Calculated properties

At the vdW-DF-C09 level, Y$_5$Bi$_4$Sb (space group Immm) shows a N(E) within ~0.4 eV of E$_F$ of 0.172 states/eV per atom. According to r2SCAN meta-GGA, a selenium atom occupying a chlorine lattice site (Se$_{Cl}$) (site 1 of 2) in Rb$_2$ReFCl$_5$ (space group I4mm) (on 1 of 20 sublattice sites) has a total magnetization of the cell of 9 μ_B and a maximum site-projected spin moment of 1.614 μ_B.